Calculated properties

magnesium manganese cobalt germanide (Mg16MnCo15Ge16) (#121); r²SCAN; enthalpy of formation: -0.21 eV/atom
Ga4GeSb2Se (101) (#121); r2SCAN+rVV10; surface energy σ: 0.74 J/m²